Relaxed structures from a DFT study of the ligand transfer F* + AlCl(CH3)2 → Cl* + AlF(CH3)2, which hands Cl to a top Zr atom (originally bonded to 6 F) on β-ZrF4(-111)

They can include metastable forms and reference structures, such as a clean host or a free molecule. Learned potentials proposed many of the starting structures, and made any amorphous part.

A slab (AlC2ClF108H6Zr27), relaxed in r2SCAN+rVV10 with the first 40 atoms held:
145
Lattice="12.5928 0 0 -5.6259 14.2797 0 0 0 27.5" pbc="T T F"
F 6.562 5.092 6
F 6.148 13.282 6.017
F -0.37 8.184 6.238
F 1.135 10.67 6.421
F 6.27 8.835 6.526
F -0.159 4.394 6.559
F 0.443 13.901 6.705
F 3.51 0.959 6.776
F 0.489 1.557 6.794
F 4.364 11.042 6.801
F -3.847 11.376 6.829
F 8.179 2.036 6.931
F 2.119 6.652 6.933
F -2.265 6.295 7.135
F 5.268 2.695 7.272
Zr 12.093 0.12 7.498
Zr 0.02 9.569 7.461
F -1.667 10.677 7.642
F 10.385 1.208 7.726
Zr 5.885 4.556 7.659
F 4.163 5.598 7.713
Zr 5.387 9.849 7.846
Zr 4.942 0.502 7.925
Zr -1.109 5.087 8.024
F 9.955 3.728 8.215
F 3.912 8.376 8.154
F -2.123 13.208 8.306
F -4.617 13.315 8.34
F 6.993 10.913 8.529
F 7.528 3.866 8.616
F 1.436 8.527 8.563
Zr -3.421 11.593 8.655
F 5.202 13.104 8.728
Zr 8.681 2.07 8.759
F 0.542 6.084 8.799
Zr 2.582 6.747 8.757
F -1.248 8.412 8.835
F 6.688 1.378 8.873
F 6.454 6.139 8.859
F 0.396 10.797 9.154
F 6.267 8.59 9.34
F -0.286 3.615 9.365
F -3.404 9.606 9.431
F 8.825 0.103 9.484
F -0.178 0.946 9.477
F 4.396 10.83 9.53
F 0.029 13.455 9.524
F 4.026 1.581 9.551
F 5.003 4 9.562
F 2.635 4.795 9.668
F -1.962 6.084 9.754
F 4.334 6.822 10.088
F 8.285 7.258 10.13
F 10.343 2.161 10.174
F -1.766 11.544 10.158
F 2.15 12.166 10.168
F 1.712 2.503 10.401
Zr -2.427 7.984 10.402
Zr 4.084 12.685 10.388
F -4.264 12.076 10.615
Zr 6.25 7.137 10.733
F 7.929 2.632 10.817
Zr 3.609 3.174 10.77
F 1.855 7.229 10.801
Zr 0.152 11.912 10.833
Zr -0.336 2.307 10.963
F -0.51 8.001 11.137
F 5.961 12.751 11.132
F 6.794 5.168 11.248
F 0.995 9.908 11.358
F 5.584 2.841 11.625
F 5.703 8.991 11.622
F -0.914 4.248 11.687
F 0.26 0.493 11.883
F -2.646 9.268 11.924
F 3.744 14.041 11.922
F 4.012 11.301 11.983
F -0.606 13.609 11.975
F 9.188 4.326 12.131
F 3.501 4.644 12.14
F -2.544 6.706 12.103
F 3.479 1.733 12.192
F 3.181 8.887 12.2
F 5.067 6.681 12.445
F 7.502 7.388 12.433
F -0.909 11.049 12.385
F -3.161 13.716 12.351
F 10.844 1.926 12.522
Zr 7.262 3.603 12.504
Zr 1.096 8.192 12.46
F 1.438 12.1 12.495
Zr -5.023 12.779 12.528
F 0.836 2.84 12.658
F -0.108 6.469 13.047
F -3.813 11.101 13.011
F 6.272 11.157 13.16
Zr -1.781 5.164 13.292
Zr 4.744 9.725 13.277
F 8.176 2.001 13.414
F 2.322 6.738 13.411
F -0.73 8.789 13.589
F 5.639 13.585 13.614
Zr 4.044 0.093 13.669
F 5.51 4.24 13.666
Zr 9.901 0.7 13.887
F 7.761 5.16 13.876
F 1.581 9.66 13.909
Zr -2.107 10.323 13.873
F 5.307 1.495 14.002
Zr 4.052 5.753 14.05
F -2.029 12.392 14.05
F 6.491 8.884 14.247
F -3.451 8.797 14.333
F 2.92 13.443 14.301
F 2.4 1.301 14.383
F 10.11 3.713 14.366
F 2.685 4.08 14.407
F 4.124 8.173 14.381
F -4.632 13.19 14.351
F 0.297 13.326 14.407
F -0.135 4.453 14.483
Zr 7.765 7.211 14.534
F 3.633 10.937 14.488
F 9.785 6.389 14.6
Zr 1.569 11.752 14.568
F -0.533 1.608 14.701
Zr 1.068 2.791 14.764
F 5.896 6.431 14.88
F -0.292 10.875 14.936
F 9.655 1.111 15.696
F -2.737 10.787 15.785
F 3.587 5.935 15.86
Cl -1.813 14.053 16.31
F 7.91 7.385 16.397
F 1.871 11.832 16.419
F 1.209 2.932 16.633
H 7.523 12.845 16.749
Al -2.673 12.041 17.147
C -4.531 12.379 17.577
H -0.305 11.303 17.814
H 7.54 11.452 17.832
C -1.274 11.379 18.312
H -4.622 13.044 18.44
H -1.52 10.389 18.706
H -1.133 12.038 19.174

A slab (AlC2ClF108H6Zr27), relaxed in r2SCAN+rVV10 with the first 40 atoms held:
145
Lattice="12.5928 0 0 -5.6259 14.2797 0 0 0 27.5" pbc="T T F"
F 6.562 5.092 6
F 6.148 13.282 6.017
F -0.37 8.184 6.238
F 1.135 10.67 6.421
F 6.27 8.835 6.526
F -0.159 4.394 6.559
F 0.443 13.901 6.705
F 3.51 0.959 6.776
F 0.489 1.557 6.794
F 4.364 11.042 6.801
F -3.847 11.376 6.829
F 8.179 2.036 6.931
F 2.119 6.652 6.933
F -2.265 6.295 7.135
F 5.268 2.695 7.272
Zr 12.093 0.12 7.498
Zr 0.02 9.569 7.461
F -1.667 10.677 7.642
F 10.385 1.208 7.726
Zr 5.885 4.556 7.659
F 4.163 5.598 7.713
Zr 5.387 9.849 7.846
Zr 4.942 0.502 7.925
Zr -1.109 5.087 8.024
F 9.955 3.728 8.215
F 3.912 8.376 8.154
F -2.123 13.208 8.306
F -4.617 13.315 8.34
F 6.993 10.913 8.529
F 7.528 3.866 8.616
F 1.436 8.527 8.563
Zr -3.421 11.593 8.655
F 5.202 13.104 8.728
Zr 8.681 2.07 8.759
F 0.542 6.084 8.799
Zr 2.582 6.747 8.757
F -1.248 8.412 8.835
F 6.688 1.378 8.873
F 6.454 6.139 8.859
F 0.396 10.797 9.154
F -0.266 3.598 9.347
F 4.872 4.048 9.44
F 6.238 8.562 9.359
F 8.835 0.109 9.493
F -0.231 0.905 9.502
F -3.398 9.609 9.45
F 4.407 10.84 9.539
F 0.046 13.422 9.47
F 4.03 1.577 9.579
F 2.542 4.79 9.647
F -1.978 6.07 9.742
F 4.323 6.767 10.09
F 8.284 7.262 10.132
F 10.324 2.198 10.178
F -1.754 11.523 10.17
F 2.158 12.165 10.215
F 1.709 2.42 10.361
Zr -2.423 7.961 10.401
Zr 4.109 12.699 10.406
F -4.204 12.101 10.637
Zr 3.546 3.234 10.706
Zr 6.252 7.063 10.746
F 1.87 7.255 10.802
Zr 0.129 11.942 10.846
F 7.875 2.543 10.872
Zr -0.334 2.302 10.951
F -0.502 7.908 11.128
F 6.006 12.792 11.118
F 6.836 5.131 11.307
F 5.48 3.076 11.416
F 0.753 9.938 11.451
F 5.638 8.906 11.627
F -0.938 4.238 11.651
F 0.415 0.497 11.884
F -2.572 9.295 11.921
F -0.479 13.712 11.905
F 3.765 14.038 11.94
F 4.061 11.318 11.996
F 3.369 4.664 12.112
F -2.557 6.689 12.092
F 9.155 4.252 12.231
F 3.097 8.968 12.212
F 3.544 1.857 12.282
F 7.501 7.374 12.439
F 10.923 1.878 12.503
F 5.054 6.604 12.453
Zr 1.086 8.169 12.469
F -1.078 11.356 12.538
F 1.43 12.068 12.506
Zr -4.95 12.823 12.539
F -2.967 13.657 12.534
F 0.855 2.858 12.614
Zr 7.149 3.403 12.565
F -0.129 6.456 13.071
F 6.372 11.104 13.074
F -3.66 11.198 13.081
F 6.055 1.6 13.166
Zr -1.811 5.096 13.285
Zr 4.773 9.737 13.265
F 2.302 6.747 13.412
F 8.432 2.025 13.482
F 5.685 13.539 13.546
Zr 4.306 0.397 13.618
F -0.719 8.759 13.595
F 5.374 4.155 13.675
Zr 9.981 0.677 13.932
F 7.638 5.048 13.916
Zr -2.101 10.22 13.872
Zr 4.004 5.696 14.045
F 1.522 9.683 13.955
F 6.492 8.845 14.247
F 2.286 1.195 14.316
F 4.121 8.197 14.338
F 9.148 8.732 14.316
F 2.952 13.405 14.311
F 2.664 4.032 14.407
F -0.114 4.401 14.426
F -4.694 13.094 14.396
F 0.334 13.405 14.372
F 10.16 3.703 14.463
Zr 7.705 7.111 14.522
F 3.631 10.928 14.476
F 9.704 6.319 14.566
Zr 1.59 11.767 14.559
F -0.571 1.551 14.677
Zr 1.069 2.727 14.738
F 5.826 6.385 14.903
F -0.389 10.976 14.879
F -2.091 13.16 14.869
Cl 4.708 1.568 15.684
F -2.811 10.899 15.673
F 9.732 0.961 15.766
F 3.487 5.954 15.832
F 7.889 7.359 16.372
F 1.87 11.752 16.413
Al -2.549 12.542 16.528
F 1.166 2.862 16.609
H 7.502 12.622 16.892
H -4.423 14.24 16.889
C -4.231 13.213 17.212
H -0.191 13.111 17.355
H -0.502 11.407 17.63
C -0.968 12.395 17.636
H -4.215 13.224 18.305
H -1.23 12.618 18.674

A slab (AlC2ClF108H6Zr27), relaxed in r2SCAN+rVV10 with the first 40 atoms held:
145
Lattice="12.5928 0 0 -5.6259 14.2797 0 0 0 27.5" pbc="T T F"
F 6.562 5.092 6
F 6.148 13.282 6.017
F -0.37 8.184 6.238
F 1.135 10.67 6.421
F 6.27 8.835 6.526
F -0.159 4.394 6.559
F 0.443 13.901 6.705
F 3.51 0.959 6.776
F 0.489 1.557 6.794
F 4.364 11.042 6.801
F -3.847 11.376 6.829
F 8.179 2.036 6.931
F 2.119 6.652 6.933
F -2.265 6.295 7.135
F 5.268 2.695 7.272
Zr 12.093 0.12 7.498
Zr 0.02 9.569 7.461
F -1.667 10.677 7.642
F 10.385 1.208 7.726
Zr 5.885 4.556 7.659
F 4.163 5.598 7.713
Zr 5.387 9.849 7.846
Zr 4.942 0.502 7.925
Zr -1.109 5.087 8.024
F 9.955 3.728 8.215
F 3.912 8.376 8.154
F -2.123 13.208 8.306
F -4.617 13.315 8.34
F 6.993 10.913 8.529
F 7.528 3.866 8.616
F 1.436 8.527 8.563
Zr -3.421 11.593 8.655
F 5.202 13.104 8.728
Zr 8.681 2.07 8.759
F 0.542 6.084 8.799
Zr 2.582 6.747 8.757
F -1.248 8.412 8.835
F 6.688 1.378 8.873
F 6.454 6.139 8.859
F 0.396 10.797 9.154
F 8.803 0.096 9.447
F -0.287 3.63 9.385
F 6.252 8.592 9.358
F -3.4 9.606 9.406
F -0.163 0.958 9.474
F 4.397 10.838 9.526
F 0.048 13.417 9.467
F 4.018 1.553 9.565
F 5.007 3.985 9.561
F 2.651 4.792 9.703
F -1.97 6.076 9.758
F 4.322 6.803 10.089
F 10.355 2.15 10.167
F 8.283 7.287 10.164
F -1.766 11.544 10.171
F 2.142 12.146 10.173
F 1.719 2.507 10.397
Zr -2.409 7.994 10.423
Zr 4.068 12.703 10.375
F -4.275 12.041 10.61
Zr 6.224 7.13 10.74
F 7.963 2.639 10.79
Zr 3.622 3.153 10.76
F 1.876 7.271 10.803
Zr 0.132 11.917 10.835
Zr -0.332 2.311 10.964
F 5.954 12.775 11.112
F 6.778 5.156 11.203
F -0.476 7.877 11.161
F 0.802 9.944 11.442
F 5.606 2.771 11.604
F 5.626 8.939 11.644
F -0.866 4.26 11.736
F -2.522 9.368 11.844
F -0.505 13.795 11.847
F 0.282 0.484 11.875
F 3.729 14.082 11.882
F 4.001 11.348 11.965
F 9.208 4.36 12.123
F -2.523 6.727 12.146
F 3.448 1.714 12.198
F 3.484 4.554 12.208
F 3.13 8.951 12.203
F -3.111 13.626 12.302
F 7.435 7.35 12.419
F 10.852 1.94 12.509
Zr 7.298 3.622 12.461
F 4.983 6.587 12.485
Zr 1.108 8.187 12.503
F -1.009 11.427 12.528
F 1.432 12.156 12.486
Zr 7.556 12.772 12.507
F 0.866 2.769 12.672
F -3.761 11.184 13.092
F 6.307 11.166 13.116
F -0.076 6.496 13.208
Zr -1.762 5.171 13.34
Zr 4.716 9.798 13.278
F 8.146 2.01 13.392
F 2.434 6.749 13.371
Zr 4.092 0.042 13.525
F 5.57 4.186 13.556
F -0.704 8.884 13.566
F 5.542 13.555 13.592
Zr 9.886 0.73 13.882
F 7.728 5.199 13.863
F 1.596 9.713 13.932
Zr -2.104 10.379 13.995
Zr 4.065 5.568 14.086
F 9.109 8.727 14.11
F 5.066 1.526 14.233
F 6.485 8.902 14.214
F 10.07 3.697 14.349
F -4.729 13.299 14.303
F 2.83 13.559 14.269
F 2.555 4.093 14.432
F 3.626 11.122 14.44
F 0.233 13.406 14.361
F 2.455 1.164 14.512
F -0.152 4.334 14.495
Zr 7.746 7.242 14.515
F 4.053 8.524 14.546
F -2.15 12.648 14.478
F 9.776 6.361 14.641
Zr 1.581 11.807 14.555
F -0.581 1.533 14.681
Zr 1.062 2.649 14.762
F 5.773 6.513 14.833
F -0.255 10.982 14.945
F 9.637 1.132 15.695
F 3.158 6.4 15.745
F -2.6 10.36 15.808
Cl 4.765 4.204 16.313
F 7.86 7.39 16.378
F 1.881 11.969 16.4
F 1.166 2.793 16.632
H 5.118 8.019 17.277
Al 3.702 5.908 17.433
H 1.257 5.222 17.771
C 4.973 7.243 18.034
H 5.96 6.828 18.249
C 2.149 5.27 18.4
H 2.291 4.265 18.805
H 4.628 7.742 18.944
H 1.917 5.929 19.242

A slab (AlC2ClF108H6Zr27), relaxed in r2SCAN+rVV10 with the first 40 atoms held:
145
Lattice="12.5928 0 0 -5.6259 14.2797 0 0 0 27.5" pbc="T T F"
F 6.562 5.092 6
F 6.148 13.282 6.017
F -0.37 8.184 6.238
F 1.135 10.67 6.421
F 6.27 8.835 6.526
F -0.159 4.394 6.559
F 0.443 13.901 6.705
F 3.51 0.959 6.776
F 0.489 1.557 6.794
F 4.364 11.042 6.801
F -3.847 11.376 6.829
F 8.179 2.036 6.931
F 2.119 6.652 6.933
F -2.265 6.295 7.135
F 5.268 2.695 7.272
Zr 12.093 0.12 7.498
Zr 0.02 9.569 7.461
F -1.667 10.677 7.642
F 10.385 1.208 7.726
Zr 5.885 4.556 7.659
F 4.163 5.598 7.713
Zr 5.387 9.849 7.846
Zr 4.942 0.502 7.925
Zr -1.109 5.087 8.024
F 9.955 3.728 8.215
F 3.912 8.376 8.154
F -2.123 13.208 8.306
F -4.617 13.315 8.34
F 6.993 10.913 8.529
F 7.528 3.866 8.616
F 1.436 8.527 8.563
Zr -3.421 11.593 8.655
F 5.202 13.104 8.728
Zr 8.681 2.07 8.759
F 0.542 6.084 8.799
Zr 2.582 6.747 8.757
F -1.248 8.412 8.835
F 6.688 1.378 8.873
F 6.454 6.139 8.859
F 0.396 10.797 9.154
F -0.279 3.622 9.378
F 6.244 8.594 9.361
F -3.405 9.602 9.396
F 8.807 0.097 9.472
F -0.136 0.965 9.469
F 4.004 1.56 9.546
F 4.371 10.836 9.514
F 0.038 13.435 9.486
F 5.028 3.976 9.567
F 2.651 4.774 9.656
F -1.966 6.082 9.756
F 10.364 2.144 10.139
F 4.32 6.797 10.082
F 8.273 7.285 10.17
F -1.769 11.544 10.178
F 2.13 12.157 10.169
F 1.711 2.525 10.448
Zr -2.419 7.999 10.413
Zr 4.059 12.684 10.369
F -4.288 12.005 10.594
Zr 6.22 7.135 10.75
F 7.961 2.646 10.818
Zr 3.628 3.158 10.75
F 1.867 7.257 10.813
Zr 0.122 11.929 10.843
Zr -0.324 2.307 10.971
F -0.475 7.953 11.135
F 5.939 12.709 11.098
F 6.747 5.151 11.249
F 0.85 9.984 11.434
F 5.633 8.956 11.645
F 5.598 2.786 11.65
F -0.871 4.255 11.707
F -2.542 9.354 11.848
F 0.182 0.436 11.875
F -0.579 13.771 11.874
F 3.751 14.098 11.909
F 3.981 11.332 11.961
F 3.484 4.607 12.123
F -2.511 6.734 12.126
F 3.461 1.703 12.166
F 9.199 4.371 12.153
F 3.13 8.93 12.195
F -3.174 13.61 12.274
F 7.441 7.327 12.435
F 10.77 1.955 12.454
Zr 7.291 3.616 12.5
F 4.98 6.656 12.469
Zr 1.094 8.22 12.486
F -0.98 11.378 12.534
F 1.449 12.229 12.489
Zr 7.536 12.723 12.494
F 0.788 2.705 12.741
F -0.089 6.544 13.132
F -3.763 11.148 13.057
F 6.3 11.098 13.098
Zr -1.73 5.191 13.314
Zr 4.693 9.765 13.295
F 8.187 2.021 13.437
F 2.373 6.773 13.426
Zr 3.99 0.067 13.54
F -0.708 8.893 13.576
F 5.469 13.417 13.584
F 5.507 4.156 13.671
Zr 9.975 0.702 13.823
F 7.723 5.135 13.906
F 1.586 9.752 13.907
Zr 4.003 5.6 14.032
Zr -2.123 10.366 13.999
F 9.089 8.717 14.131
F 6.448 8.863 14.237
F 2.261 1.088 14.332
F 10.187 3.671 14.329
F 2.579 3.984 14.328
F -4.795 13.155 14.318
F 4.916 1.521 14.351
F -0.05 4.451 14.391
F 3.608 11.115 14.434
F -2.178 12.618 14.444
F 0.211 13.43 14.361
F 2.878 13.652 14.356
F 12.007 1.309 14.494
Zr 7.722 7.211 14.536
F 4.027 8.43 14.523
Zr 1.547 11.844 14.549
F 9.763 6.336 14.617
F 5.804 6.426 14.832
Zr 0.975 2.671 14.882
F -0.256 10.996 14.965
F 9.772 1.334 15.739
F 3.507 5.858 15.822
F -2.595 10.352 15.817
F -0.594 2.939 16.311
F 7.861 7.388 16.394
F 1.893 12.049 16.383
H 8.473 3.827 16.58
Cl 2.183 2.513 16.904
Al 10.503 2.376 17.12
H 9.787 4.836 17.165
C 9.284 3.876 17.313
H 11.733 0.314 17.994
H 8.818 3.913 18.301
C 11.032 1.04 18.416
H 10.173 0.477 18.792
H 11.525 1.484 19.284

A slab (AlC2ClF108H6Zr27), relaxed in r2SCAN+rVV10 with the first 40 atoms held:
145
Lattice="12.5928 0 0 -5.6259 14.2797 0 0 0 27.5" pbc="T T F"
F 6.562 5.092 6
F 6.148 13.282 6.017
F -0.37 8.184 6.238
F 1.135 10.67 6.421
F 6.27 8.835 6.526
F -0.159 4.394 6.559
F 0.443 13.901 6.705
F 3.51 0.959 6.776
F 0.489 1.557 6.794
F 4.364 11.042 6.801
F -3.847 11.376 6.829
F 8.179 2.036 6.931
F 2.119 6.652 6.933
F -2.265 6.295 7.135
F 5.268 2.695 7.272
Zr 12.093 0.12 7.498
Zr 0.02 9.569 7.461
F -1.667 10.677 7.642
F 10.385 1.208 7.726
Zr 5.885 4.556 7.659
F 4.163 5.598 7.713
Zr 5.387 9.849 7.846
Zr 4.942 0.502 7.925
Zr -1.109 5.087 8.024
F 9.955 3.728 8.215
F 3.912 8.376 8.154
F -2.123 13.208 8.306
F -4.617 13.315 8.34
F 6.993 10.913 8.529
F 7.528 3.866 8.616
F 1.436 8.527 8.563
Zr -3.421 11.593 8.655
F 5.202 13.104 8.728
Zr 8.681 2.07 8.759
F 0.542 6.084 8.799
Zr 2.582 6.747 8.757
F -1.248 8.412 8.835
F 6.688 1.378 8.873
F 6.454 6.139 8.859
F 0.396 10.797 9.154
F 6.284 8.603 9.33
F 8.806 0.085 9.446
F -0.325 3.636 9.418
F -3.41 9.602 9.389
F -0.143 1.021 9.452
F 3.981 1.602 9.523
F 4.374 10.826 9.522
F 0.043 13.41 9.463
F 5.024 4.006 9.56
F 2.647 4.789 9.645
F -1.97 6.066 9.754
F 4.333 6.823 10.073
F 8.291 7.261 10.119
F 10.346 2.121 10.218
F -1.775 11.539 10.175
F 2.131 12.142 10.191
Zr -2.423 7.983 10.415
Zr 4.059 12.676 10.362
F 1.682 2.607 10.528
F -4.289 12.042 10.607
Zr 6.25 7.154 10.715
F 7.931 2.63 10.803
Zr 3.629 3.192 10.76
F 1.866 7.26 10.817
Zr 0.119 11.908 10.841
Zr -0.337 2.31 11.016
F -0.497 7.848 11.148
F 5.93 12.766 11.114
F 6.82 5.181 11.214
F 0.763 9.923 11.438
F 5.589 2.841 11.617
F 5.628 9.009 11.588
F 0.277 0.455 11.799
F -0.817 4.233 11.774
F -2.55 9.365 11.818
F -0.475 13.768 11.84
F 3.655 14.064 11.882
F 4.008 11.332 11.979
F 3.481 1.706 12.146
F 9.247 4.26 12.128
F 3.542 4.678 12.095
F -2.553 6.687 12.131
F 3.095 8.96 12.215
F -3.089 13.625 12.273
F 5.071 6.687 12.418
F 7.47 7.44 12.39
Zr 7.275 3.64 12.473
Zr 1.045 8.169 12.5
F -1.015 11.416 12.539
F 1.429 12.085 12.507
Zr -5.037 12.781 12.492
F 10.853 1.913 12.595
F 0.83 2.601 12.875
F -3.794 11.202 13.096
F 6.268 11.191 13.145
F -0.14 6.525 13.224
Zr 4.723 9.736 13.266
F 8.116 2 13.408
Zr -1.787 5.135 13.363
F 2.324 6.711 13.391
Zr 4.108 0.07 13.508
F -0.759 8.906 13.549
F 5.555 13.633 13.542
F 5.559 4.245 13.637
Zr 9.764 0.669 13.813
F 7.796 5.218 13.792
F 5.305 1.483 14.022
Zr 4.072 5.75 14.024
F 1.545 9.637 13.97
Zr -2.136 10.41 14.014
F 9.106 8.774 14.093
F 6.457 8.917 14.213
F -4.702 13.44 14.243
F 2.825 13.435 14.248
F 2.814 3.977 14.31
F 4.106 8.17 14.345
F 10.005 3.744 14.446
F -0.163 4.296 14.38
F 0.23 13.339 14.388
F 2.688 1.267 14.516
Zr 7.788 7.254 14.496
F 3.604 10.945 14.476
F -2.15 12.657 14.453
F 9.794 6.403 14.649
Zr 1.534 11.725 14.571
F 5.913 6.444 14.831
Zr 1.226 2.76 14.938
F 11.914 1.648 14.963
F -0.294 10.935 15.008
F 9.622 0.965 15.69
F 3.621 5.913 15.831
F -2.689 10.431 15.811
H 5.664 12.783 15.863
F 7.891 7.499 16.348
F 1.1 1.302 16.439
F 1.902 11.928 16.399
Al 11.932 0.868 16.71
C 6.145 13.214 16.744
H 7.125 12.736 16.826
Cl 1.311 4.129 16.851
H 10.954 3.095 17.506
H 5.551 12.905 17.609
C 11.212 2.143 17.977
H 10.297 1.753 18.43
H -0.682 2.37 18.786
